DFT results

(Al, Ta) co-doped anatase TiO2 (4 Al_Ti + 4 Ta_Ti in 8 f.u.), lowest in energy of the arrangements tried, relaxed to σij = 0, P2/c space group, indexed on the ideal anatase cell with a ≤ b / PBEsol (remark: not checked against measurements) / unit-cell dimension a: 3.771 Å / cell length b: 3.771 Å / c-axis length: 9.640 Å / V/f.u.: 34.28 Å3 / maximum absolute deviation of the lattice angles α, β, γ from 90°: 0.1 °
wurtzite ZnO with 4.17% Na and 4.17% Y on the cation sublattice, unstressed, disorder represented by a single Zn44Na2Y2O48 quasirandom cell / r2SCAN+rVV10 (remark: not checked against measurements) / a-axis length: 3.266 Å / unit-cell parameter c: 5.198 Å
ZB AlN containing 33.3% scandium (cation basis), unstressed, disorder represented by a single Al32Sc16N48 quasirandom cell / r2SCAN / a-axis length: 4.537 Å
zinc blende AlN with Hf on 6.25% of the cation sites and compensating vacancies on 2.08% of the cation sites, stress-free, one quasi-random Al44Hf3N48 cell / r2SCAN (remark: not checked against measurements) / a-axis length: 4.410 Å
SrTiO3 in its perovskite form, (001)-oriented film under -0.5% biaxial strain, space group I4/mcm, pseudocubic setting with a ≤ b / LDA (remark: not checked against measurements) / unit-cell dimension a: 3.834 Å / cell length b: 3.834 Å / c-axis length: 3.880 Å / V/f.u.: 57.05 Å3 / average cation–anion–cation bond angle between linked octahedra: 171.3 °
polar orthorhombic (Pca21) HfO2 with Y on 3.12% of the cation sites and F on 1.56% of the anion sites, unstressed, disorder represented by a single Hf31YO63F quasirandom cell / r2SCAN (remark: not checked against measurements) / a-axis length: 5.256 Å / b-axis length: 5.040 Å / unit-cell parameter c: 5.073 Å
Ag8Ca3 [Im-3m] / r2SCAN / unit cell dimension a: 9.914 Å
wurtzite AlN with 8.33% Ca and 8.33% Zr on the cation sublattice, (0001) film, -2% epitaxial strain, one Al40Ca4Zr4N48 SQS supercell / PBEsol (remark: not checked against measurements) / a-axis length: 3.149 Å / unit-cell parameter c: 5.131 Å
perovskite (SrTiO3)_8 cell with Y occupying 1 and Nb occupying 1 of the Ti positions, most favorable arrangement found, cell and ions relaxed, space group P1, referred to pseudo-cubic axes a ≤ b ≤ c / PBEsol (remark: not checked against measurements) / unit-cell dimension a: 3.955 Å / cell length b: 3.960 Å / c-axis length: 3.961 Å / V/f.u.: 62.04 Å3 / average cation–anion–cation bond angle between linked octahedra: 162.7 ° / maximum absolute deviation of the lattice angles α, β, γ from 90°: 0.1 °
perovskite BaTiO3 with 1 Y for Ti and 1 F for O in 8 formula units, lowest arrangement found, stress-free, space group P1, pseudocubic axes a ≤ b ≤ c / PBEsol (remark: not checked against measurements) / unit-cell dimension a: 4.035 Å / cell length b: 4.054 Å / c-axis length: 4.063 Å / V/f.u.: 66.45 Å3 / average cation–anion–cation bond angle between linked octahedra: 171.7 ° / maximum absolute deviation of the lattice angles α, β, γ from 90°: 0.2 °
wurtzite GaN with Y on 33.3% of the cation sites, (0001) film at +1% biaxial strain, one quasi-random Ga32Y16N48 cell / r2SCAN (remark: not checked against measurements) / a-axis length: 3.439 Å / unit-cell parameter c: 5.258 Å
polar orthorhombic (Pca21) ZrO2 with Sc on 6.25% of the cation sites and compensating vacancies on 1.56% of the O sites, (001) film at -3% biaxial strain, one quasi-random Zr30Sc2O63 cell / r2SCAN+rVV10 (remark: not checked against measurements) / a-axis length: 5.102 Å / b-axis length: 4.908 Å / unit-cell parameter c: 5.200 Å
polar orthorhombic (Pca21) ZrO2 with Gd on 6.25% of the cation sites and F on 3.12% of the anion sites, unstressed, disorder represented by a single Zr30Gd2O62F2 quasirandom cell / LDA (remark: not checked against measurements) / a-axis length: 5.232 Å / b-axis length: 5.042 Å / unit-cell parameter c: 5.060 Å
polar Pca2₁ phase of Hf0.5Zr0.5O2 with 3.12 cat.% Sr and compensating vacancies on 1.56% of O sites, (111) film, +2% epitaxial strain, one Zr16Hf15SrO63 SQS supercell / LDA (remark: not checked against measurements) / a-axis length: 5.246 Å / b-axis length: 5.046 Å / unit-cell parameter c: 5.069 Å
cubic zinc-blende GaN with 8.33% of the cations substituted by Zn and 8.33% by Ti, unstressed, disorder represented by a single Ga40Zn4Ti4N48 quasirandom cell / LDA (remark: not checked against measurements) / a-axis length: 4.469 Å
wurtzite AlN with 16.7% Y on the cation sublattice, (0001) film, +3% epitaxial strain, one Al40Y8N48 SQS supercell / PBEsol (remark: not checked against measurements) / a-axis length: 3.327 Å / unit-cell parameter c: 4.933 Å